Simulation summary

crystal; space group; case; functional; remark; result
Li(OAc)(g) dissociating to Li(g) and OAc(g); -; -; PBE0-D3(BJ)//ωB97X-D3(BJ); not checked against measurements; bond dissociation energy at 0 K 4.89 eV
aqueous-phase scission of the indium–phosphorus bond in In(OH)2(H2O)-PH2 (a molecular model for InP) by HBr; -; 3 additional explicit water molecules, 1 M preassociated etchant, incoming ligand binds to the metal first; ωB97M-V/SMD//B3LYP-D4; "this method missed its lab check; the change with temperature is unreliable; a lower path may exist; the metal has fewer neighbors than in many solids, so may react far more easily than its film; the metal may hold too few waters; ωB97M-V's barriers on metals are below measured ones"; "ΔG‡(80 °C, largest rise from reactants or any earlier minimum) 120.0 kJ/mol; log₁₀(k_TST/s⁻¹) per bond (80 °C, [preassociated etchant] = 1 M) -4.9"
Ga-doped Ru(10-10) (one substitutional dopant, site 3.0 Å below the surface); -; -; BEEF-vdW on rescaled rev-vdW-DF2 geometries; the same calculation in rev-vdW-DF2 missed its lab check on pure metals; "formation energy of substitutional Ga at the Ru site relative to GaH3(g) − 3/2 H2(g) and Ru(s) -1.31 eV; ΔE_seg (this site minus the equivalent site at 4.6 Å depth) 0.10 eV"
Rh3HfB; Pm-3m; -; r2SCAN + Boltzmann transport with electron-phonon scattering; "this method missed its lab check; its Fermi surface is small, so slight doping could change this greatly; it has a gap, or nearly one, in some functional, so may be no metal"; "phonon contribution to the electrical resistivity at 295 K 75.5 μΩ·cm; phonon-limited electron mean free path at 295 K, calculated as ρλ divided by the phonon-limited resistivity 85.4 nm"
diamond cubic Si; Fd-3m; C-H pair (C_i–H_i), charge -1, C1 symmetry, local vibrational mode: the 6th highest of 6; DFT (r2SCAN); -; "harmonic frequency 554 1/cm; harmonic frequency with ¹³C substituted for ¹²C at the defect C atom 551 1/cm"
CH3CH(CH3)OH* → CH3CH(CH3)O* + H* on W(110); -; -; harmonic transition-state theory on RPBE//rev-vdW-DF2; -; "log₁₀ of the forward rate constant kf (s⁻¹) at 200 °C 9.4; log₁₀ of the forward rate constant kf (s⁻¹) at 300 °C 10.0; log₁₀ of the forward rate constant kf (s⁻¹) at 400 °C 10.4; 300 °C reverse rate constant per site at unit coverages, log10(k/s⁻¹) -0.7; base-10 logarithm of the reactive sticking coefficient at 300 °C -4.8"
intermediate 2 of the Si(NH2)F2-NH2 + H3PO4 reaction (Si–N cleavage, aqueous, silicon nitride cluster model); -; "3 further explicit waters, etchant at 1 mol/L, associative path; at this point: adduct"; B3LYP-D4/C-PCM; -; "distance between the central Si and the leaving N 1.723 Å; new Si–O bond length 1.687 Å; ∠(new bond, bond to LG) 120 degrees"
rock-salt TiN; Fm-3m; substitutional B on the N site (B_N); DFT (r2SCAN); not checked against measurements; elastic dipole P, with Pij = P δij (positive for expansion of the host) 5.9 eV
SiO2 with an amorphous structure; -; reaction Si-O + NH3 → Si-NH2 + H-O of one molecule with one Si-O bond, one typical site, d(Si–O) = 1.63 Å, ∠Si–O–Si = 125°, attacked Si coordination 4 O, leaving O coordination 2 Si, molecule not yet present; r2SCAN+rVV10; a learned potential made the glass; "attacked-Si Bader charge 3.27 e; q_Bader(leaving O) -1.63 e"
the I2 stacking fault on (0001) in a random wurtzite Ga0.833Al0.167N alloy; -; without segregation; DFT (r2SCAN); -; normal displacement across the fault (positive for expansion) 0.014 Å
gas-phase reaction NH2CH2CH2NH2 → 2 CH2NH2; -; -; rev-vdW-DF2//PBE0-D3(BJ); not checked against measurements; heat of reaction, ΔH, at 298 K 292.2 kJ/mol
GaInZnO4; R3m; substitutional Mg on the In site (Mg_In), ordered approximant, 1e20 defects/cc, each with charge -1, excl. free-carrier scattering, directional avg.; PBEsol (partly with r2SCAN force constants) + T-matrix and Boltzmann transport; "the same calculation in r2SCAN missed its lab check on dopants that give free carriers; the defect's scattering is probably a little low; the real, disordered material conducts heat much less well"; "κph at T = 200 K 35.8 W/mK; κph at T = 400 K 15.2 W/mK; κph at T = 600 K 9.61 W/mK"
MgCp2 adsorbed on bare bixbyite In2O3(111); -; coverage 0.56 per nm², intact; r2SCAN+rVV10; partly dissociated, with a bond stretched by over 18%; "shortest bond from adsorbate C to surface In 2.54 Å; shortest bond from adsorbate Mg to surface O 1.93 Å; largest adsorption-induced change in Mg-C bond length 1.596 Å; largest change in C-C bond length on adsorption -0.028 Å"
the reaction Rh(C2H4)2(Cp)* → Rh(cyclo[CCHCHCHCH])(C2H4)2* + H* on Rh(111) precovered with 3.8 NH per nm²; -; 1.57 nm² cell; optB88-vdW//rev-vdW-DF2; the same calculation in rev-vdW-DF2 missed its lab check on clean surfaces' barriers; "energy barrier for the surface reaction from the adsorbed initial state 0.61 eV; ΔEa,app (covered − clean), with gas-phase reference states 0.45 eV"
e + LaCl3(NH3) → Cl + LaCl2(NH3)+ + 2e (dissociative ionization, gas phase); -; -; ωB97M-V//ωB97X-D3(BJ); not checked against measurements; thermochemical threshold at 0 K 10.76 eV
non-crystalline In–Ga–Zn oxide with [In]:[Ga]:[Zn] = 1:1:2; -; "Zn atom (bonded to 3 O and 1 H; to 5 O without the defect; 1.67 Å from the defect) at an O vacancy holding one H (charge +1; as H on metal; the missing O was bonded to 1 Ga and 2 Zn; nearest metals Zn at 1.7 Å, Zn at 1.8 Å, Ga at 2.6 Å, Zn at 3.1 Å and Ga at 3.2 Å)"; DFT (r2SCAN); "not checked against measurements; a learned potential made the glass; without the cell's charged background, about 0.2 eV higher per unit of positive charge; with the core hole its sign may differ"; "Zn 1s binding energy shift without final-state effects, relative to the Zn average in the defect-free film 0.15 eV; initial-state contribution to the Zn 1s binding energy shift, referenced to the same atom with no defect present 0.78 eV"